Q: What does r2SCAN+SOC give for a Va(V)[0] center (site 2 of 2) in hexagonal vanadium gold copper carbide (V₄AuCuC₂) (P6̄m2) (32-atom supercell, elemental reference states)?
A: The defect formation energy is 3.71 eV.

Task: estimate the r2SCAN+SOC result for a Zr(Au)[0] center (next to 5 Au, 1 Sc and 4 Zr) in monoclinic Sc-Zr-Au compound ScZr₂Au₆ (C2/m) (27-atom supercell, elemental reference states) (remark: doubtful: it includes the strain energy of another functional's geometry).
Answer: defect formation energy 1.44 eV

Q: What does r²SCAN give for a V(Al)[0] center (site 2 of 5) in trigonal Ti-Al compound TiAl (P3m1) (Al-rich limit, 40-atom supercell)?
A: The defect formation energy is 1.08 eV.

Task: estimate the r²SCAN result for a W(Mo)[0] center in tetragonal Ta-W-Mo compound TaW₆Mo (P4/mmm) (32-atom supercell, elemental reference states).
Answer: defect formation energy 0.01 eV

Task: estimate the GGA-PBEsol result for a neutral In vacancy (site 2 of 2) in In2GaN3 (P31m) (36-atom cell, from the pure elements).
Answer: defect formation energy 5.96 eV

Task: estimate the r²SCAN result for a Ni(Ti)[0] center in tetragonal Ti-Rh-Ni compound TiRh₂Ni (P4/mmm) (32-atom supercell, elemental reference states).
Answer: defect formation energy 3.08 eV

Task: estimate the mBEEF result for a Hᵢ[0] center in rhombohedral TaTi₃C₂N₂ (R3̄m) (32-atom supercell, elemental reference states) (remark: doubtful: it includes the strain energy of another functional's geometry).
Answer: defect formation energy 1.88 eV

Q: What does r²SCAN give for a Ni(La)[0] center (7-fold site) in rhombohedral La-Ni-Pb compound La₄Ni₃Pb₄ (R3) (33-atom supercell, elemental reference states)?
A: The defect formation energy is 1.13 eV.

Q: What does PET-OMat-S (machine-learned potential) give for a V(Ni)[0] center (site 2 of 2) in tetragonal Co-Ni-Cu-Al compound CoNi₂CuAl₄ (P4mm) (32-atom supercell, elemental reference states)?
A: The defect formation energy is 1.19 eV.

Task: estimate the BEEF-vdW result for a Ca(In)[0] center in orthorhombic Ca-In-Ga compound Ca₅InGa₂ (Fmmm) (32-atom supercell, elemental reference states) (remark: doubtful: it includes the strain energy of another functional's geometry).
Answer: defect formation energy 1.99 eV

Q: What does r²SCAN give for an Al(Ga)[0] center in tetragonal indium gallium aluminum arsenide (In₃Ga₂Al₂As₇) (I4̄m2) (28-atom supercell, elemental reference states)?
A: The defect formation energy is -0.37 eV.

Q: What does SCAN+rVV10 give for a Bᵢ[0] center in trigonal calcium gold indium germanide (Ca₃AuIn₃Ge₂) (P31m) (27-atom supercell, elemental reference states) (remark: doubtful: it includes the strain energy of another functional's geometry)?
A: The defect formation energy is 3.03 eV.